DFT results

crystal & space group & theory & calculated band-gap energy [eV] \\
\hline
KLiF$_{2}$ & C2/c, No. 15 & HSE06 hybrid DFT & 8.43 \\
Cu$_{2}$GaSiPS$_{3}$ & Pmn2$_{1}$, No. 31 & HSE06 hybrid DFT & 1.33 \\
HfMn$_{6}$GaGe$_{5}$ & P6mm, No. 183 & r2SCAN meta-GGA & 0.00 \\
Rb$_{2}$NaAu$_{3}$As$_{2}$ & R$\bar{3}$m, No. 166 & r2SCAN+rVV10 & 0.99 \\